Pb3CdSe2Te2 (R3m) by rev-vdW-DF2 → theoretical energy gap 0.4 eV
tetragonal In2AgPSe2 (I-4m2), ε_biax = -0.5% in the (001) plane by CAM-B3LYP → theoretical energy gap 3.5 eV